Au7GeBi2 (P-4m2, #115); DFT-r2SCAN; unscreened plasma energy of free electrons 4.17 eV; least unscreened plasma energy over polarisations 2.77 eV; lowest plasmon 10.45 eV; plasmonic quality −ε1/ε2 at 633 nm 0.78; sunlight absorbed by an opaque piece 28 %; daylight through a 10 nm film 22 %
AlRhNi8La2 (Cmmm, #65); DFT-r2SCAN; mean Bader basin volume (La) 19.4 Å³; mean Bader basin volume (Ni) 13.9 Å³; mean Bader basin volume (Rh) 17.4 Å³; mean Bader basin volume (Al) 8.8 Å³